Simulation summary

PBEsol gives Ga4AlNAs4 (I-4m2) a formation energy of -0.2 eV per atom.